First-principles data

We ran r2SCAN+rVV10 on Ba6ZrS8 in Fm-3m and found that its energy offset between the first and second valence bands is 0.00 eV.
When BaPd₅In₂ in Immm, No. 71 is calculated with r2SCAN, the Drude plasma energy ħΩ_p is 4.00 eV, the r.m.s. Fermi speed is 6.24 ×10⁵ m/s, the resistivity–mean free path product (ρλ) is 20.7 ×10⁻¹⁶ Ω m², the minimum plasma energy ħω_p is 3.38 eV, the ωp,max is 4.65 eV and the product of resistivity and electron mean free path along the most favourable axis is 16.1 ×10⁻¹⁶ Ω m².
We ran r2SCAN on Pd₃Ag₂Au in P2₁/m, No. 11 and found that its shortest Pd–Ag distance is 2.79 Å and its shortest Pd–Au distance is 2.82 Å.
When YNi₄Rh₂ in I4/mmm, No. 139 is calculated with r2SCAN, the Drude plasma energy ħΩ_p is 3.58 eV, the r.m.s. Fermi speed is 2.90 ×10⁵ m/s, the resistivity–mean free path product (ρλ) is 12.6 ×10⁻¹⁶ Ω m², the minimum plasma energy ħω_p is 2.74 eV, the ωp,max is 4.85 eV and the product of resistivity and electron mean free path along the most favourable axis is 8.06 ×10⁻¹⁶ Ω m².
When Sr8TlIn2 in C2/m is calculated with r2SCAN, the electronic density of states N(EF) with SO coupling is 0.30 per eV per atom.
We ran r2SCAN on Na5Pr4Si4O16F in I-4 and found that its m* of holes parallel to the (001) plane is 28 m0 and its c-axis hole effective mass is 6.8 m0.
When Ba₂Zn₄Al₃Sn in P4̄m2, No. 115 is calculated with r2SCAN, the electron occupation of the 5s subshell per tin atom is 1.6, the occupied Sn 5s band center relative to the Fermi level is -7.30 eV, the electron occupation of the 5p subshell per tin atom is 3.4 and the occupied Sn 5p band center relative to the Fermi level is -2.77 eV.
We ran HSE06 on WTe₃O₁₂ in P2, No. 3 and found that its calculated electronic band gap is 3.51 eV.
We ran r2SCAN + SOC on TaCrMn in Imma and found that its magneto-crystalline anisotropy energy density K_MCA is 4.90 MJ/m³ and its magnetic anisotropy energy (MAE) is 0.84 meV per magnetic atom.
When La₂Ni₄PdSi₃ in P4̄m2, No. 115 is calculated with r2SCAN, the La 5d partial density of states at the Fermi level per eV per La atom is 0.67, the La 4f partial density of states at the Fermi level per eV per La atom is 0.089, the Ni 3d partial density of states at the Fermi level per eV per Ni atom is 0.68, the Pd 4d partial density of states at the Fermi level per eV per Pd atom is 0.41 and the Si 3p partial density of states at the Fermi level per eV per Si atom is 0.58.
We ran r2SCAN+rVV10 on KCu₂TaSe₄ in Ama2, No. 40 and found that its hole effective mass along the a axis is 0.59 m0, its b-axis hole effective mass is 2.3 m0 and its c-axis hole effective mass is 2.6 m0.
We ran r2SCAN on Tl in P6₃/mmc, No. 194 and found that its reflectance (λ = 450 nm) is 82 %, its reflectance (λ = 550 nm) is 77 %, its reflectance (λ = 633 nm) is 78 % and its reflectance (λ = 650 nm) is 78 %.